Calculations on monoclinic Ba2GeSe2TeS (Pm) with MACE-MPA-0 (machine-learned potential) (remark: doubtful: the cell and its end members may not have kept one structure) yield a ΔE_mix vs. P21/m Ba2GeSe2Te2 and P21/m Ba2GeSe2S2 of 12.59 meV per atom.